Computed values

Formula & Symmetry & Functional & Remark & Bulk modulus B [GPa] \\
\hline
Sr3CaZn4O8 & Pm & MACE-MPA-0 (machine-learned potential) & - & 84 \\
Sc$_{3}$PdAg$_{2}$ & P4/mmm & DFT-PBEsol & - & 101 \\
Zr3SiO & Cmcm & DFT-HSE06 & - & 167 \\
In4Ga2ScAlO12 & P1 & MACE-MPA-0 (machine-learned potential) & - & 72 \\
CaScSe2 & P4/mmm & DFT-PBEsol & - & 69 \\
Mg$_{5}$In$_{2}$Ga & I4/mmm & DFT-PBEsol & - & 44 \\
ScFe2Pt9 & P4/mmm & DFT-HSE06 & not the ground state & 238 \\
SrCaF$_{2}$ & R-3m & SevenNet-l3i5 (machine-learned potential) & - & 35 \\
VRh4Pt4 & I4/mmm & PET-OMat-S (machine-learned potential) & - & 246 \\
CsRbPdH$_{2}$ & Cmcm & DFT-PBEsol & - & 15 \\
Cr$_{2}$ZrS$_{4}$ & C2/m & PET-OMat-S (machine-learned potential) & - & 69 \\
Ti3RePd10Cu2 & Pmmm & SevenNet-l3i5 (machine-learned potential) & - & 172 \\
Au$_{3}$TaSe$_{2}$S$_{2}$ & Cmm2 & PET-OMat-S (machine-learned potential) & - & 31 \\
Mn5Co & Cmmm & MEAM (force field) & - & 148 \\
SnGe$_{2}$ZnO$_{4}$ & Pm & rVV10 & - & 28 \\
CaLa2Cu2O6 & I4/mmm & DFT-PBEsol & - & 147 \\
Y8C3N & R-3m & DFT-HSE06 & - & 75 \\
V14PdIr & Pm-3m & MACE-MPA-0 (machine-learned potential) & - & 196 \\
Mo$_{3}$WCo$_{2}$Ni$_{8}$Cu$_{2}$ & I4/mmm & PET-OMat-S (machine-learned potential) & - & 218 \\
Hf$_{2}$Cr$_{3}$Ir & P6$_{3}$/mmc & DFT-HSE06 & - & 221 \\
HfSc$_{2}$Pt$_{2}$Ag$_{3}$ & Amm2 & DFT-HSE06 & - & 109 \\
Al$_{2}$NP & Cm & MACE-MPA-0+D3(BJ) (machine-learned potential) & - & 134 \\
MgAgCu & P4/nmm & DFT-PBEsol & - & 88 \\
Lu$_{2}$S$_{3}$O & Cm & DFT-HSE06 & - & 80 \\
CoNiZn$_{2}$ & Fm-3m & DFT-PBEsol & - & 181 \\
MgLaZn$_{2}$In & I-4m2 & PET-MAD-S 1.6 (machine-learned potential) & - & 63 \\
V$_{6}$Mo & R-3 & MACE-MPA-0 (machine-learned potential) & - & 193 \\
AgGa$_{2}$AsSe$_{2}$ & I-4m2 & MACE-MPA-0 (machine-learned potential) & - & 51 \\
MoTaAs$_{3}$ & C2/m & MACE-MPA-0 (machine-learned potential) & - & 130 \\
Ni$_{5}$Zn$_{2}$As & I4/mmm & DFT-PBEsol & - & 189 \\
Sc2CF2 & P-3m1 & PET-MAD-S 1.6+D3(BJ) (machine-learned potential) & - & 73 \\
MgBe$_{2}$Te$_{3}$ & Cc & DFT-PBEsol & - & 50 \\